First-principles data

According to DFT (PBEsol), a neutral strontium-site vacancy in SrAuZnSi2 in I-4m2, No. 119 (25-atom supercell, referenced to the pure elements) has a ΔE_f of 3.5 eV.
According to HSE06 hybrid DFT, neutral antisite rhodium on the gallium sublattice in Li2RhGa in F-43m, No. 216 (32-atom supercell, referenced to the pure elements) (remark: doubtful: it includes the strain energy of another functional's geometry) has a ΔE_f of 1.8 eV.
According to r2SCAN meta-GGA, a neutral Y vacancy in Y2LuScO6 in P-6m2 (30-atom cell, from the pure elements) has a ΔE_f of 13.8 eV.
At the r2SCAN meta-GGA level, a neutral oxygen interstitial defect in CaMg14Zr in P4/mmm, No. 123 (32-atom supercell, referenced to the pure elements) shows a ΔE_f of -4.6 eV.
At the DFT (PBEsol) level, a neutral P-on-In antisite (site 1 of 5) in In5AlP5Sb in P3m1 (48-atom cell, from the pure elements) shows a ΔE_f of 2.0 eV.
At the DFT (PBEsol) level, a neutral nitrogen-site vacancy in InAlNSb in P3m1, No. 156 (36-atom supercell, referenced to the pure elements) shows a ΔE_f of 0.2 eV.
At the PET-OMat-S (machine-learned potential) level, a neutral Sc vacancy (site 1 of 2) in YSc2In3N6 in P4mm (48-atom cell, from the pure elements) shows a ΔE_f of 8.4 eV.
According to MACE-MPA-0 (machine-learned potential), neutral antisite titanium on the germanium sublattice (site 2 of 2) in HfTiGe2O8 in Imm2, No. 44 (24-atom supercell, referenced to the pure elements) has a ΔE_f of -4.4 eV.
According to DFT-LDA, a neutral lanthanum-site vacancy in BaMg3La2 in P4/mmm, No. 123 (24-atom supercell, referenced to the pure elements) (remark: doubtful: it includes the strain energy of another functional's geometry) has a ΔE_f of 1.8 eV.
According to r²SCAN+SOC, neutral antisite niobium on the tantalum sublattice (next to 8 Nb) in ordered Ta0.6Nb0.4 in I4/mmm, No. 139 (Nb-rich environment, 25 atoms per supercell) (remark: doubtful: it includes the strain energy of another functional's geometry) has a ΔE_f of 0.0 eV.
According to MS1, a neutral hydrogen interstitial defect in Ge3C2 in Imm2, No. 44 (Ge-rich environment, 30 atoms per supercell) (remark: doubtful: it includes the strain energy of another functional's geometry) has a ΔE_f of 1.4 eV.
According to DFT (PBEsol), a neutral lithium interstitial defect in NaIrS2 in P-3m1, No. 164 (36-atom supercell, referenced to the pure elements) has a ΔE_f of 0.7 eV.
At the MS-B86bl level, a neutral hydrogen interstitial defect in Mo7RuN8 in P3m1, No. 156 (32-atom supercell, referenced to the pure elements) (remark: doubtful: it includes the strain energy of another functional's geometry) shows a ΔE_f of 1.9 eV.
At the PET-MAD-S 1.6 (machine-learned potential) level, a neutral lanthanum self-interstitial in La9ScSn2 in P4/mmm, No. 123 (24-atom supercell, referenced to the pure elements) shows a ΔE_f of 0.7 eV.
At the PET-OMat-S (machine-learned potential) level, a neutral nitrogen-site vacancy (site 5 of 5) in In2B3N5 in Cm, No. 8 (30-atom supercell, referenced to the pure elements) shows a ΔE_f of 4.0 eV.
At the DFT (PBEsol) level, a neutral tin-site vacancy in PtSnTe in Pca21, No. 29 (24-atom supercell, referenced to the pure elements) shows a ΔE_f of 3.2 eV.